Computed values

DFT (r2SCAN) gives a neutral Al vacancy in GaAl4As5 (space group Imm2) (Al-rich) a formation enthalpy of 4.54 eV.
DFT (r2SCAN) gives a neutral O vacancy in BiO2 (bismuth oxide) (space group C2/c, no. 15) (μ_O at the O-rich limit) a formation enthalpy of 1.19 eV.